Computed values

Crystal; Symmetry; System; Method; Remark; Result
SrRhGa; P4/nmm; -; r²SCAN+SOC; -; computed band gap 0.00 eV
intermetallic Ru3Ir3Co; R3m; (11-20) slab, 6.7 Å thick layer; r2SCAN; doubtful; net moment 0.31 μB/atom